First-principles data

1. Al3Os2 (I4/mmm, No. 139), randomly distributed Al vacancies, 6.0 per 100 lattice sites, or 10% of the Al sites: PBEsol typical nearest-neighbour Os–Os separation 2.96 Å, typical distance d(Os–Al) to the closest Al atom 2.51 Å, typical nearest-neighbour Al–Al separation 2.64 Å
2. OsAl (Pm-3m), randomly placed Al atoms on Os sites, 6.1 per 100 lattice sites, or 12% of the Os sites: PBEsol typical nearest-neighbour Os–Os separation 2.98 Å, typical distance d(Os–Al) to the closest Al atom 2.54 Å, typical nearest-neighbour Al–Al separation 2.70 Å